Computed values

Within rev-vdW-DF2 with spin-orbit coupling, a GaS multilayer of 4 layers with stacking sequence AbbA, BccB, CbbC, BaaB (stacking listed bottom to top, anions in uppercase) (remark: not checked against measurements) is found to have an average electrostatic potential at the atoms of layer 2 relative to those of layer 1 (layers numbered from the bottom) of -7.8 mV, an average electrostatic potential at the atoms of layer 3 relative to those of layer 2 (layers numbered from the bottom) of 0.2 mV and an average electrostatic potential at the atoms of layer 4 relative to those of layer 3 (layers numbered from the bottom) of -26.2 mV.